Simulation summary

amorphous HfO2 with 6.7 OH per nm², reaction O-[C3H9Si]* + HfCp(OMe)3 → O-Hf(C5H5)(OMe)2* + [C3H9Si]OMe (HfCp(OMe)3 = (cyclopentadienyl)trimethoxohafnium) at a full inhibitor layer of (dimethylamino)trimethylsilane (bound by SiMe3(NMe2) + H* → SiC3H9* + C2H7N; 2.5 per nm²), less one molecule per cell,, 1.19 nm² cell, gas at 10 Pa; transition-state theory on ωB97M-V//r2SCAN+rVV10 (remark: not checked against measurements; from a constrained structure, not a true saddle; one patch of a glass that a learned potential made; with estimated vibrations); lg(r_net / s⁻¹) per site, competing pathways excluded, T = 150 °C -1.5; lg(r_net / s⁻¹) per site, competing pathways excluded, T = 250 °C -1.2; lg(r_net / s⁻¹) per site, competing pathways excluded, T = 350 °C -2.0
clean TiN(100), reaction [CH3S]* + Mo(CO)6 → [CH3S]Mo(CO)5* + CO at a full inhibitor layer of methanethiol (bound by MeSH → CH3S* + ½ H2; 6.2 per nm²), less one molecule per cell,, 1.78 nm² cell, gas at 10 Pa; transition-state theory on optB88-vdW//r2SCAN+rVV10 (remark: not checked against measurements; with estimated vibrations); lg(r_net / s⁻¹) per site, competing pathways excluded, T = 150 °C -13.6; lg(r_net / s⁻¹) per site, competing pathways excluded, T = 250 °C -11.4; lg(r_net / s⁻¹) per site, competing pathways excluded, T = 350 °C -9.8
clean Ru(0001), reaction [C3H4F3S]* + Hf(NMe2)4 → NMe2* + [C3H4F3S]Hf(NMe2)3 (Hf(NMe2)4 = tetrakis(dimethylamido)hafnium) at a full inhibitor layer of CF3C2H4SH (bound by CF3C2H4SH → C3H4SF3* + ½ H2; 5.7 per nm²), 1.57 nm² cell, gas at 10 Pa; transition-state theory on rev-vdW-DF2//r2SCAN+rVV10 (remark: not checked against measurements; a surface atom is drawn up, over an unknown barrier; an inhibitor lifts off the surface, over an unknown barrier; from a constrained structure, not a true saddle; the final products' energy is unknown; with estimated vibrations); lg(r_net / s⁻¹) per site, competing pathways excluded, T = 150 °C -99.7; lg(r_net / s⁻¹) per site, competing pathways excluded, T = 250 °C -81.9; lg(r_net / s⁻¹) per site, competing pathways excluded, T = 350 °C -69.8
clean Pt(111), reaction C4H10O3P* → C4H9O3P + H* at a full inhibitor layer of butylphosphonic acid (bound by BuPO3H2 → PC4H10O3* + ½ H2; 4.8 per nm²), 1.67 nm² cell; transition-state theory on r2SCAN+rVV10 (remark: this method missed its lab check on layers' densities and losses; faster ways of decomposing weren't searched; other bonds change too; the reference surface relaxed to a lower form); lg(r_net / s⁻¹) per site, competing pathways excluded, T = 150 °C -14.7; lg(r_net / s⁻¹) per site, competing pathways excluded, T = 250 °C -7.7; lg(r_net / s⁻¹) per site, competing pathways excluded, T = 350 °C -3.0; lg(r_net / s⁻¹) per site, competing pathways excluded, T = 450 °C 0.3
clean Cu(111), reaction Ru(tmm)(CO)3 → Ru(tmm)(CO)2* + CO* (Ru(tmm)(CO)3 = tricarbonyl(trimethylenemethane)ruthenium) at a full inhibitor layer of pivalic acid (bound by tBuCOOH → C5H9O2* + ½ H2; 3.4 per nm²), 1.48 nm² cell, gas at 10 Pa; transition-state theory on rev-vdW-DF2//r2SCAN+rVV10 (remark: not checked against measurements; an unconfirmed saddle; the inhibitors move aside, over an unknown barrier; the product can fall back, so it assumes a further step that takes 1 s; with estimated vibrations); lg(r_net / s⁻¹) per site, competing pathways excluded, T = 150 °C -29.8
bare W(110), reaction [C6H5N]H* + Mo(NMe2)4 → [C6H5N]Mo(NMe2)3* + HNMe2 (Mo(NMe2)4 = tetrakis(dimethylamido)molybdenum) at a full inhibitor layer of aniline (bound by aniline → C6H6N* + ½ H2; 2.7 per nm²), less one molecule per cell,, 1.48 nm² cell, gas at 10 Pa; transition-state theory on r2SCAN+rVV10 (remark: not checked against measurements; its electronic state is in doubt; with estimated vibrations); lg(r_net / s⁻¹) per site, competing pathways excluded, T = 150 °C -6.6; lg(r_net / s⁻¹) per site, competing pathways excluded, T = 250 °C -6.5; lg(r_net / s⁻¹) per site, competing pathways excluded, T = 350 °C -6.4
clean Mo(110), reaction C2H5O* → C2H4 + OH* at a full inhibitor layer of ethanol (bound by EtOH → C2H5O* + ½ H2; 5.9 per nm²), 1.54 nm² cell; transition-state theory on r2SCAN+rVV10 (remark: this method missed its lab check on layers' densities and losses; the loss may only thin the layer; the reference surface relaxed to a lower form; with estimated vibrations); lg(r_net / s⁻¹) per site, competing pathways excluded, T = 150 °C -7.4; lg(r_net / s⁻¹) per site, competing pathways excluded, T = 250 °C -3.1; lg(r_net / s⁻¹) per site, competing pathways excluded, T = 350 °C -0.3; lg(r_net / s⁻¹) per site, competing pathways excluded, T = 450 °C 1.6
α-cristobalite SiO2(101) with a surface Si-H density of 4.9 nm⁻², reaction Ru(PhEt)(Et-chd) → Ru(PhEt)* + Et-chd (with further changes of bonds; Ru(PhEt)(Et-chd) = (1-ethyl-1,4-cyclohexadiene)(ethylbenzene)ruthenium), 1.63 nm² cell, gas at 10 Pa; transition-state theory on r2SCAN+rVV10 (remark: this method missed its lab check on sticking probabilities; a lower path may exist; an upper limit; from a constrained structure, not a true saddle; other bonds change too; with estimated vibrations); lg(r_net / s⁻¹) per site, competing pathways excluded, T = 150 °C -11.7; lg(r_net / s⁻¹) per site, competing pathways excluded, T = 250 °C -9.6; lg(r_net / s⁻¹) per site, competing pathways excluded, T = 350 °C -8.1; lg(r_net / s⁻¹) per site, competing pathways excluded, T = 450 °C -7.0
amorphous Si3N4 with 4.3 NH2 and 4.3 NH per nm², carrying the product of N-H* + Ru(dmpd)2 → N-Ru(dmpd)* + Hdmpd, reaction Ru(dmpd)* + H2 → RuH* + Hdmpd, 1.16 nm² cell, gas at 10 Pa; transition-state theory on rev-vdW-DF2//r2SCAN+rVV10 (remark: not checked against measurements; a spin crossing wasn't calculated; its edge-sharing tetrahedra may be unusually reactive; one patch of a glass that a learned potential made; the precursor's own reaction is doubtful; the product can fall back, so it assumes a further step that takes 1 s; the saddle covers only part of the step; the slab has a lower form); lg(r_net / s⁻¹) per site, competing pathways excluded, T = 150 °C -14.7; lg(r_net / s⁻¹) per site, competing pathways excluded, T = 250 °C -13.8; lg(r_net / s⁻¹) per site, competing pathways excluded, T = 350 °C -12.3; lg(r_net / s⁻¹) per site, competing pathways excluded, T = 450 °C -9.3
hexagonal-phase La2O3(0001) hydroxylated to 10.0 OH groups/nm², reaction HfCl4 → HfCl3* + Cl* at a full inhibitor layer of butanethiol (bound by BuSH + OH* → C4H9S* + H2O; 5.8 per nm²), 1.20 nm² cell, gas at 10 Pa; transition-state theory on optB88-vdW//r2SCAN+rVV10 (remark: not checked against measurements; an unconfirmed saddle; includes a rearrangement of the surface; other bonds change too; the inhibitors move aside, over an unknown barrier; the product can fall back, so it assumes a further step that takes 1 s; the slab has a lower form; the surface has many forms, and lower ones may exist; with estimated vibrations); lg(r_net / s⁻¹) per site, competing pathways excluded, T = 150 °C -28.7; lg(r_net / s⁻¹) per site, competing pathways excluded, T = 250 °C -25.9; lg(r_net / s⁻¹) per site, competing pathways excluded, T = 350 °C -24.0
amorphous Al2O3 with 7.2 OH per nm², reaction O-H* + Si(nPr)Cl3 → O-Si(nPr)Cl2* + HCl (Si(nPr)Cl3 = trichloro(propyl)silane), 1.11 nm² cell, gas at 10 Pa; transition-state theory on r2SCAN+rVV10 (remark: this method missed its lab check on sticking probabilities; a lower path may exist; an adduct forms first, over the path's highest saddle; includes a surface proton's move; one patch of a glass that a learned potential made; other bonds change too; the slab has a lower form); lg(r_net / s⁻¹) per site, competing pathways excluded, T = 150 °C 3.4; lg(r_net / s⁻¹) per site, competing pathways excluded, T = 250 °C 2.4; lg(r_net / s⁻¹) per site, competing pathways excluded, T = 350 °C 1.7; lg(r_net / s⁻¹) per site, competing pathways excluded, T = 450 °C 1.2
amorphous WO3 with 4.1 OH per nm² (a model of tungsten's native oxide), reaction Ru(chd)(CO)3 → C9H7O3Ru* + H* (by C-H scission; Ru(chd)(CO)3 = tricarbonyl(1,3-cyclohexadiene)ruthenium), 1.46 nm² cell, gas at 10 Pa; transition-state theory on rev-vdW-DF2//r2SCAN+rVV10 (remark: this method missed its lab check on sticking probabilities; a by-product's leaving isn't counted; a higher saddle may lie on the way; an unconfirmed saddle; an upper limit; one patch of a glass that a learned potential made; other bonds change too; the product can fall back, so it assumes a further step that takes 1 s; the product isn't quite the equation's; with estimated vibrations); lg(r_net / s⁻¹) per site, competing pathways excluded, T = 150 °C -22.2; lg(r_net / s⁻¹) per site, competing pathways excluded, T = 250 °C -20.8; lg(r_net / s⁻¹) per site, competing pathways excluded, T = 350 °C -19.8; lg(r_net / s⁻¹) per site, competing pathways excluded, T = 450 °C -19.1